{"formula": "SnPd2Ca", "sg": "P6_3/mmc", "case": "Pb at the Sn position, substituted fraction x = 1/8", "xc": "GGA-PBEsol", "density of states within about 0.4 eV of the Fermi energy [states/eV per atom]": 0.511}
{"formula": "Zn7Ir3", "sg": "P-1", "xc": "HSE", "density of states within about 0.4 eV of the Fermi energy [states/eV per atom]": 0.219}